Computed values

Formula, System, Method, Remark, Smallest bonded O–Hf distance [Å], Maximum O–Hf bond length [Å], Distance from surface O to the bonded Hf atom of the adsorbate [Å]
fluorinated (001)-oriented m-HfO2 slab with 7.6 bridge-bonded F atoms per nm², "surface O atom (bonded to 2 Hf, and to Hf of the adsorbate; 0.1 Å below the adsorbate-free surface's top heavy atom) beside intact adsorbed HfCp(NMe2)3, at a coverage of 0.95/nm²", r2SCAN+rVV10, "one of several forms of this termination; the surface is metastable, as it has a lower form", 2.06, 2.07, 2.24